r2SCAN+rVV10 predicts that Al,H-codoped polar orthorhombic Hf0.5Zr0.5O2 (Pca2₁) with Al on 6.25% of cation sites and H on 3.12% of anion sites (stress-free boundary conditions, one quasirandom Hf15Zr15Al2O62H2 simulation cell, whole-cell polarization switching that swaps polar and spacer layers) (remark: the band's highest image may be no saddle) has a volume per cation site (at the transition state) of 34.79 Å³ and a theoretical band gap (at the transition state) of 4.79 eV.
r2SCAN+rVV10 gives polar orthorhombic (Pca21) Hf0.5Zr0.5O2 with Sr on 3.12% of the cation sites and compensating vacancies on 1.56% of the O sites (in-plane lattice fixed to the polar phase's (111) plane at -3% biaxial strain, most stable orientation of this phase, one Zr16Hf15SrO63 special quasirandom structure) a volume per cation site of 32.61 Å³ and a mean in-plane stress (positive if tensile) of -12.7 GPa.
r2SCAN+rVV10 predicts that cubic (zinc blende) AlN with 4.17% cation substitution by Zn and 4.17% anion substitution by O (fully relaxed, single Al46Zn2N46O2 SQS) has a volume per cation site of 20.89 Å³.
r2SCAN+rVV10 predicts that polar orthorhombic (Pca21) ZrO2 with Be on 3.12% of the cation sites and compensating vacancies on 1.56% of the O sites ((001) thin film, in-plane biaxial strain -2%, one Zr31BeO63 quasirandom supercell, homogeneous ferroelectric switching along the polar/spacer layer-exchange path) has a volume per cation site (at the transition state) of 33.05 Å³ and a theoretical band gap (at the transition state) of 4.36 eV.
r2SCAN+rVV10 predicts that antipolar orthorhombic (Pbca) ZrO2 co-doped with 6.25 cat.% La and 3.12 cat.% W (fully relaxed, single Zr29La2WO64 SQS) has a volume per cation site of 34.27 Å³.
r2SCAN+rVV10 gives polar orthorhombic (Pca21) Hf0.75Zr0.25O2 with Sr on 3.12% of the cation sites and compensating vacancies on 1.56% of the O sites (cell relaxed to zero stress, single Hf23Zr8SrO63 SQS, all units switched together via the tetragonal structure) a volume per cation site (at the transition state) of 33.60 Å³ and a theoretical band gap (at the transition state) of 4.21 eV.
r2SCAN+rVV10 predicts that antipolar orthorhombic (Pbca) HfO2 doped with 6.25 cat.% Sn (in-plane lattice fixed to the polar phase's (111) plane at +2% biaxial strain, most stable orientation of this phase, one Hf30Sn2O64 special quasirandom structure) has a volume per cation site of 33.74 Å³ and a mean in-plane stress (positive if tensile) of 8.8 GPa.
r2SCAN+rVV10 gives zinc blende GaN with Be on 8.33% of the cation sites and Zr on 8.33% of the cation sites (stress-free, one quasi-random Ga40Be4Zr4N48 cell) a volume per cation site of 22.66 Å³.
r2SCAN+rVV10 gives GaN in the flat-layer P6_3/mmc-type hexagonal structure (planarity imposed), 33.3% of cation sites occupied by Gd (in-plane lattice fixed to that of wurtzite (0001) at -3% biaxial strain, one Ga32Gd16N48 special quasirandom structure) a volume per cation site of 28.24 Å³, a c/a ratio of 1.811 and a mean in-plane stress (positive if tensile) of -6.9 GPa.
r2SCAN+rVV10 predicts that zinc-blende-type GaN alloyed with Sr and Zr at cation fractions of 4.17% and 4.17%, respectively (fully relaxed, single Ga44Sr2Zr2N48 SQS) has a volume per cation site of 23.57 Å³.
r2SCAN+rVV10 gives Si-substituted ZnO in the rocksalt structure (cation-site occupancy: 4.17% Si, 4.17% compensating vacancies) (fully relaxed, single Zn44Si2O48 SQS) a volume per cation site of 19.03 Å³.
r2SCAN+rVV10 gives polar orthorhombic (Pca21) ZrO2 with Al on 12.5% of the cation sites and compensating vacancies on 3.12% of the O sites (biaxially strained (+2%) (111) film, single Zr28Al4O62 SQS, coherent polarization reversal, O-crossing path through Pbcm (cation planes traversed)) (remark: the polar phase is strongly distorted) a volume per cation site (at the transition state) of 33.49 Å³ and a theoretical band gap (at the transition state) of 4.16 eV.
r2SCAN+rVV10 predicts that Pca2₁ HfO2 with Sc on 3.12% and P on 3.12% of the cation sites (no applied stress, one quasirandom Hf30ScPO64 supercell, lowest-energy route found for polarity inversion of 32 f.u., path unconstrained) has a volume per cation site (at the transition state) of 33.23 Å³ and a theoretical band gap (at the transition state) of 4.55 eV.
r2SCAN+rVV10 gives Ti-substituted Zn0.67Mg0.33O in the rocksalt structure (cation-site occupancy: 4.17% Ti, 4.17% compensating vacancies) (fully relaxed, single Zn28Mg16Ti2O48 SQS) a volume per cation site of 18.97 Å³.
r2SCAN+rVV10 predicts that antipolar orthorhombic HfO2 (Pbca) with 3.12% N substitution on the anion sublattice and 1.56% compensating vacancies on the O sublattice (epitaxially matched to polar-phase (111) at 0% in-plane biaxial strain, oriented to minimize its own energy, Hf32O61N2 cell) has a volume per cation site of 33.10 Å³ and a mean in-plane stress (positive if tensile) of 0.8 GPa.
r2SCAN+rVV10 gives Pca2₁ ZrO2 with Sc on 12.5% and W on 6.25% of the cation sites (fully relaxed, single Zr26Sc4W2O64 SQS) a volume per cation site of 33.62 Å³ and a mean polar displacement of the anions from their fluorite sites of 0.271 Å.
r2SCAN+rVV10 predicts that AlN (wurtzite, overall cation-site occupancy: Mg 25%, Zr 25%, dopants only in every other basal plane) (Al24Mg12Zr12N48 cell relaxed to zero stress, spatially uniform P reversal passing through the layered hexagonal configuration) has a volume per cation site (at the transition state) of 23.23 Å³, a c/a ratio (at the transition state) of 1.255 and a theoretical band gap (at the transition state) of 1.98 eV.
r2SCAN+rVV10 gives antipolar orthorhombic (Pbca) ZrO2 co-doped with 6.25 cat.% La and 6.25 cat.% Nb (in-plane lattice fixed to the polar phase's (001) plane at -2% biaxial strain, most stable orientation of this phase, one Zr28La2Nb2O64 special quasirandom structure) a volume per cation site of 34.22 Å³ and a mean in-plane stress (positive if tensile) of 0.2 GPa.
r2SCAN+rVV10 predicts that Zn0.67Mg0.33O (wurtzite), Ge content 4.17% of cation sites, compensating cation vacancies 4.17% of cation sites (σ = 0, Zn28Mg16Ge2O48 SQS (one configuration), homogeneous P reversal, wurtzite → h-BN-like → inverted wurtzite) has a volume per cation site (at the transition state) of 22.50 Å³, a c/a ratio (at the transition state) of 1.368 and a theoretical band gap (at the transition state) of 1.83 eV.
r2SCAN+rVV10 gives antipolar orthorhombic (Pbca) Hf0.5Zr0.5O2 with La on 6.25% of the cation sites and P on 6.25% of the cation sites (stress-free, one quasi-random Hf14Zr14La2P2O64 cell) a volume per cation site of 34.35 Å³.
r2SCAN+rVV10 gives polar orthorhombic (Pca21) HfO2 with Ti on 12.5% of the cation sites (uniform switching through the tetragonal structure, (111) film, ε_biax = -2%, one quasirandom Hf28Ti4O64 cell) (remark: the tetragonal structure is distorted) a volume per cation site (at the transition state) of 32.69 Å³ and a theoretical band gap (at the transition state) of 3.56 eV.